GGA-PBEsol run on HfTaAlC [P-6m2] finished: calculated electronic band gap = 0.0 eV
revPBE run on rhombohedral ordered ZnS0.2Se0.4Te0.4 [#160] finished: ΔE_f = -0.6 eV/atom
GGA-PBEsol run on tetragonal TiBiKO4 [#129] finished: V/N = 14 Å³/atom
r²SCAN run on orthorhombic Mo3NbTaTi [#35], +2.25% shear strain between [001] and [010] finished: density of electronic states g(E) within roughly 0.2 eV on either side of the Fermi level = 0.913 states/eV per atom, total energy per atom referenced to zero strain = 2.147 meV atom⁻¹, stress in shear = 1.883 GPa
GGA-PBE run on Na5Cl4I [P4/mmm] finished: V/N = 26 Å³/atom
PW91 run on CuAu-ordered Ga2AsP [P-4m2], -4.5% biaxial strain in the (001) plane (remark: doubtful) finished: m_e* = 0.35 m0
GGA-PBEsol run on Ru2Ga3 [P63/mmc] finished: ρ_calc = 8.906 g/cm³, average nearest-neighbor distance ⟨d_NN⟩ = 2.465 Å, cell length a = 3.384 Å, c-axis lattice parameter = 15.46 Å, mean first-shell distance at the Ga site = 2.486 Å
GGA-PBEsol run on monoclinic MnCdTe2 [#8], +1.5% uniaxial strain along [100] finished: net spin moment = 0.0 μ_B/atom
GGA-PBE run on tetragonal InYN2 [#129], +1.5% biaxial strain in the (001) plane finished: ε_zz (z normal to the (001) plane) = -1.124 %
r²SCAN run on trigonal Ti2Te3 [#163], -1.6% uniaxial strain along [0001] finished: ⟨ε_⊥⟩ = 0.451 %
PET-OMat-S (machine-learned potential) run on tetragonal FeMnP [#129] finished: V/N = 11 Å³/atom
GGA-PBEsol run on orthorhombic NbTi3Si4 [#47] finished: density of electronic states g(E) within roughly 0.2 eV on either side of the Fermi level = 0.587 states/eV per atom
MACE-MPA-0 (machine-learned potential) run on tetragonal ordered Ba0.5Sr0.5TiO3 [#107], -2.4% biaxial strain in the (001) plane finished: V/N = 13 Å³/atom
MACE-MPA-0 (machine-learned potential) run on Ba2ZrNbO6 [P4/mmm], started as P4/mmm finished: ΔE_f = -3.1 eV/atom
GFN1-xTB (tight binding) run on rhombohedral B2NP [#160], -2% biaxial strain in the (0001) plane (remark: without LO-TO splitting) finished: highest optical phonon frequency at Γ = 974 cm-1
PBE+D3(BJ) run on orthorhombic ordered Sn0.5Ge0.5O2 [#65], +3% biaxial strain in the (001) plane, other dimensions held finished: lowest ω_opt(Γ) (< 0 if imaginary) = 129.8 cm-1